crystal & symmetry & case & functional & remark & net spin magnetisation per cell [μ_B] & largest atomic spin magnetic moment [μ_B] \\
\hline
trigonal GaInPAs & P3m1, No. 156 & $\mathrm{V_{Ga}}^{0}$ defect, 36-atom host supercell & LDA & doubtful & 0.118 & 0.028 \\